DFT results

| crystal | symmetry | case | method | remark | result |
|---|---|---|---|---|---|
| triclinic WCuO4 | P-1 | at 6 gigapascals | vdW-DF3-opt2 | - | average DOS within approximately ±0.4 eV of the Fermi level 0.565 states/eV per atom |
| cubic V3Sb | Pm-3n | same cell size and shape as Nb3Sb | DFT (LDA) | - | average DOS within approximately ±0.2 eV of the Fermi level 0.957 states/eV per atom |
| tetragonal Ga3Au4Sb | I4/mmm | - | PET-OMat-S (machine-learned potential) | without LO-TO splitting | highest-frequency Γ mode without LO–TO splitting 161 cm-1 |
| C40 VSi2 | P6222 | +2% uniaxial strain along [0001], other dimensions held | DFT-PBEsol | - | average DOS within approximately ±0.2 eV of the Fermi level 0.621 states/eV per atom; ΔE vs. the undeformed cell 7.006 meV atom⁻¹; applied uniaxial stress (σ > 0 for tension) 8.600 GPa |